DFT results

- In4Ga2Se5S, two-dimensional (2D) nanosheet, -0.75% biaxial strain in its plane: PBE+D3 electron effective mass 0.20 electron masses
- GaBP2 (space group No. 160), +1.6% biaxial strain in the (0001) plane: PBE+D3 electron effective mass 0.33 electron masses
- Li2Nb4O11 (space group No. 12): rev-vdW-DF2 (remark: doubtful) electron effective mass 1.39 electron masses
- hafnium silicate (space group No. 65): WC electron effective mass 0.52 electron masses
- CdSnSTe (space group P3m1): r2SCAN meta-GGA electron effective mass 0.41 electron masses
- ordered Ge0.5Sn0.5O (space group No. 36): rVV10 electron effective mass 0.43 electron masses
- ordered Ta0.5Nb0.5N (space group No. 5): GGA-PBE (remark: doubtful) electron effective mass 0.48 electron masses
- Na3AgS2 (space group No. 72), +1% biaxial strain in the (001) plane: r2SCAN meta-GGA electron effective mass 0.40 electron masses
- BaAlBO3F2 (space group P-62c), +0.75% uniaxial strain along [0001]: r2SCAN meta-GGA electron effective mass 0.46 electron masses
- Cs2PbO3 (space group Cmcm), +1% biaxial strain in the (001) plane: GGA-PBEsol electron effective mass 0.44 electron masses
- tungsten sulfoselenide, two-dimensional (2D) nanosheet: GFN1-xTB (tight binding) electron effective mass 0.43 electron masses
- In2Ga3AlN6 (space group No. 8), +1.5% biaxial strain in the (100) plane: BLYP electron effective mass 0.12 electron masses
- Rb3GaP2 (space group C2/c): GGA-PBE electron effective mass 0.32 electron masses
- yttrium oxide (space group No. 114), +1.6% biaxial strain in the (110) plane: GGA-PBEsol electron effective mass 0.51 electron masses
- Ba2LaNbO6 (space group No. 12), -1% biaxial strain in the (100) plane: GGA-PBEsol electron effective mass 0.79 electron masses
- baddeleyite-type titanium dioxide, -0.5% biaxial strain in the (010) plane: GGA-PBEsol electron effective mass 1.62 electron masses; vs measured: unstrained TiO2 (anatase, I41/amd): electron mass 1 m_e (single crystal)